Computed values

Formula, Symmetry, Case, Theory, Remark, Result
solid Mg(C9H15BN)2 (C9H15BN has SMILES CC1=CB(N(C)C)C=C(C)[CH-]1), -, "molecular crystal, SG P21/c, 2 f.u./primitive cell", rev-vdW-DF2, "this method missed its lab check on differences between like compounds; probably too high, as the crystal has no thermal expansion or disorder; a very soft mode may overstate the entropy and pressure", "subl. entropy (298 K, 1 bar) 253 J/(mol K)"
amorphous indium-zinc oxide (1:3 In:Zn), -, "Zn atom (bonded to 4 O; 2.47 Å from the defect) at interstitial H (charge +1; as a hydroxyl; nearest metals Zn at 2.4 Å, Zn at 2.5 Å, Zn at 2.7 Å, In at 2.8 Å and Zn at 3.0 Å)", LAK on r2SCAN geometries, such values missed their lab check; a learned potential made the glass, C_Q(⁶⁷Zn) 18.7 MHz
alpha-quartz germanium dioxide, -, "(N_O + H_i) complex, charge 0, atom: Ge with 3 O at 1.76 Å and 1 N at 1.81 Å, 1.8 Å from the defect", r2SCAN, -, Ge Bader charge q (ground state) 2.44 e; defect-induced change in the Bader charge on germanium -0.08 e
GaEt3 adsorbed on bare AlN(10-10), -, "intact molecule, surface coverage 1.08 nm^-2", r2SCAN+rVV10, "at best metastable, as a reacted form is lower in r2SCAN+rVV10", shortest bond from adsorbate C to surface Al 2.14 angstrom; shortest bond from adsorbate Ga to surface N 1.97 angstrom; largest change in Ga–C bond distance upon adsorption 0.340 angstrom; largest change in C–H bond distance upon adsorption 0.026 angstrom; largest adsorption-induced change in C-C bond length 0.016 angstrom
amorphous In-Ga-Zn oxide (In:Ga:Zn = 1:3:6), -, "O atom (neighbours Ga at 1.93 Å (which has 3 O), Zn at 1.98 Å (4 O), Zn at 2.02 Å (4 O), Zn at 2.05 Å (4 O); 3.9 Å from the defect) at an O vacancy holding one H (charge -1; as H on metal; the missing O was bonded to 1 Ga and 3 Zn; nearest metals Ga at 1.8 Å, Zn at 2.0 Å, Zn at 2.0 Å, Zn at 2.6 Å and In at 3.3 Å)", LAK on r2SCAN geometries, "such values missed their lab check; a learned potential made the glass; it may ionize in a larger cell; metals trap two of the electrons, and in HSE06 such forms are almost never as stable as charge +1", ¹⁷O QCC (C_Q) 1.54 MHz; quadrupole asymmetry parameter η 0.67
alpha-gallium oxide, "R-3c, no. 167", "C_O center, chemical potentials referenced to the elemental phases", r2SCAN with HSE06 band edges, an unsure finite-size correction; not checked against measurements, energy of defect formation with the Fermi level at the gap centre 6.70 eV; equilibrium charge state for a mid-gap Fermi level 4 e
adsorbed Ti(C6H6)2 on the Si-terminated (111) surface of C54-phase TiSi2 at a C6H6 precoverage of 1.7 nm⁻², -, 1.82 nm² surface supercell, rev-vdW-DF2, -, net QTAIM charge on the adsorbate 0.30 e; ΔΦ (after minus before adsorption) -0.56 eV; highest harmonic wavenumber of the adsorbate 3132 cm^-1
interstitial O near the interface of HfO2 on GaN(0001), -, "0.3 Å into the GaN from interface 1, the Ga face, (0001), of GaN against HfO2, bonded to 1 Ga + 1 N at charge 0, bonded to 1 Ga + 2 Hf at charge -2", r2SCAN, one site in one model; shallow levels aren't counted; the defect moves or rebonds away from this site; its depth differs with its charge, "q(E_F = E_VBM), GaN 0.00 e; stable defect charge state at E_F = E_C of GaN -2 e"
breaking of the Si-N bond of the SiN_x model cluster Si(NHSiH3)(OH)2-NHSiH3 by the HF/H3O⁺ pair in water, -, "associative mechanism, 3 additional explicit waters, preformed etchant complex at 1 mol/L", ωB97M-V/SMD//B3LYP-D4, "this method missed its lab check; no saddle was found, so a constrained structure stands in for it", ΔG(separated reactants → Si-N cleavage TS3) at 25 °C -15.7 kJ mol⁻¹
monoclinic hafnium oxide, -, "(Lu_Hf + Y_Hf) complex, charge -1, spin 1/2, about C1 symmetry, nucleus: Hf with 7 O at 2.04 to 2.26 Å, 3.91 Å from the atom with the most spin", HSE06, this charge is never the stable one, spin density integrated over the atom's Voronoi cell -0.001 electrons; N_d↑ − N_d↓ in the atom's PAW sphere -0.001 electrons
product complex for the gas-phase abstraction reaction TiI4 + GeH3 → TiI3 + GeH3I, -, doublet state, ωB97X-D3(BJ), -, "entropy with respect to the infinitely separated reactants (298 K, 1 bar) -124.3 J/(mol K); overall charge on the first reactant's atoms by Hirshfeld (stockholder) partitioning -0.21 e; integrated spin density on the atoms of reactant 1 0.99"
adsorbed SiHI2 on the Si-terminated (10-12) surface of TaSi2 at a preadsorbed Si coverage of 11.8 atoms nm⁻², -, 1.53 nm² surface supercell, rev-vdW-DF2, this method missed its lab check on clean surfaces, "reaction energy to form it from the gases HI, SiH4 and H2 -2.59 eV"
atomic Cl on Al(CH3)-precovered (6.8 nm⁻²) Al/Ir-terminated IrAl(110), -, 1.02 nm² surface supercell, RPBE//rev-vdW-DF2, "the same calculation in rev-vdW-DF2 missed its lab check on clean surfaces; the layer rearranges into a higher form than its reference, and a lower one may exist; an adsorbed state may be short-lived", "E_ads (negative if bound) -1.08 eV; change in adsorbate binding energy from the clean surface (positive = weakened, negative = strengthened) 1.70 eV"
reaction Mo((CH3)3CNH)((CH3)3CN)N* + H* → Mo((CH3)3CN)N* + (CH3)3CNH2* on Mo/N-terminated β-Mo2N(001), -, -, harmonic transition-state theory on RPBE//rev-vdW-DF2, "the program warned about an electronic state; the barrier may be far too high, as the path may not begin at the reactant's lowest pose; only an estimate, as no saddle converged", "common logarithm of the rate constant of the back reaction in s⁻¹ per site, at 300 °C and unit coverages 5.9"
reaction MoCp(CO)2(NO)* → Mo(CO)2(NO)* + (Cp)* on Mo(111), -, -, r2SCAN+rVV10//rev-vdW-DF2, "the same calculation in rev-vdW-DF2 missed its lab check; an adsorbate's ring lies on the surface, and has nearly left its metal; it probably has a faster way to split", activation barrier relative to the adsorbed reactant 0.84 eV
clean ZrN(100) surface with an adsorbed Bi_4 cluster, -, "most stable configuration found, no reaction with the surface", PBEsol, the same calculation in r2SCAN+rVV10 missed its lab check; the program warned about an electronic state, ΔE for detaching one adatom to infinite separation on the surface 0.17 eV
diffusion of the interstitial B along the coincidence interface of RuAl(110) with Ti-terminated TiN(111), -, "matched at 13:21 surface cells, rotated by 11.3°, TiN strained by 1.7% and -1.2%", RPBE, the same calculation in r2SCAN missed its lab check; an idealized interface, "migration barrier along [001] 1.84 eV; migration barrier along [1-10] 1.84 eV; migration barrier along the easiest direction, referenced to bulk 0.55 eV; migration barrier in the easiest direction minus the bulk's, plus the segregation energy -0.44 eV"
polar Pca2₁ phase of Hf0.5Zr0.5O2 with 9.38 cat.% Sc and 9.38 cat.% V, -, "fully relaxed (zero stress), one Hf13Zr13Sc3V3O64 SQS realization, single ferroelectric domain, Voigt axes 1 ∥ long lattice vector and 3 ∥ P counted from fluorite", r2SCAN+rVV10, -, clamped-ion elastic modulus C33 437 GPa
W–O bond cleavage in WO2(OH)-OWO2OH (WO3 cluster model) by acetic acid in aqueous solution, -, "explicit solvation by 3 further H2O, 1 mol dm⁻³ etchant, mechanism in which the metal first coordinates the new ligand", ωB97M-V/SMD//B3LYP-D4, "this method missed its lab check; the metal has fewer neighbors than in many solids, so may react far more easily than its film; the metal may hold too few waters; ωB97M-V's barriers on metals are below measured ones; forms with a further bridge, which can be much lower, were left out", "activation free energy at 25 °C (largest rise from the reactants or any earlier minimum) 42.4 kJ mol⁻¹; log₁₀(k_TST/s⁻¹) per bond (25 °C, [etchant] = 1 M) 5.4"
unmodified platinum (111), -, "ordered monolayer of the amine C12H27N (R-NH2 → RNH2*, R = dodecyl), packing density 5 molecules/nm², 1 per supercell", rev-vdW-DF2, this kind of calculation missed its lab check; such tilts were far too large, angle between the chain axis and the surface normal 33 deg
N(CH3)3 adsorbed on Al-terminated D023-ZrAl3(110), -, -, rev-vdW-DF2, this method missed its lab check, "E_ads (negative if bound) -1.15 eV; reaction energy to form it from the gases CH4, NH3 and H2 1.48 eV"
amorphous In-Zn oxide (In:Zn = 1:2), -, "O atom (bonded to 1 In and 2 Zn; 2.87 Å from the defect) at an O vacancy with one H 2.9 Å away (charge -1; as H on metal; the missing O was bonded to 1 In and 3 Zn; the metals nearest to the vacant site are Zn at 1.5 Å, Zn at 1.6 Å, Zn at 1.9 Å, In at 2.7 Å and In at 2.9 Å)", LAK on r2SCAN geometries, "such values missed their lab check; a learned potential made the glass; metals trap two of the electrons, and in HSE06 such forms are almost never as stable as charge +1", ¹⁷O QCC (C_Q) 4.12 MHz
dissociation of adsorbed CHC to adsorbed CH and C on the Ir(111) surface with atomic nitrogen preadsorbed at a coverage of 5.8 nm⁻², -, 1.03 nm² surface supercell, optB88-vdW//rev-vdW-DF2, "the same calculation in rev-vdW-DF2 missed its lab check on clean surfaces' barriers; the layer rearranges into a higher form than its reference, and a lower one may exist", activation barrier relative to the adsorbed reactant 1.37 eV
gaseous PdF(acac)⁺, -, "doublet, cation of: (acetylacetonato)fluoropalladium", B2GP-PLYP-D3(BJ)//ωB97X-D3(BJ), -, quartet-state electronic energy with respect to the doublet state 0.52 eV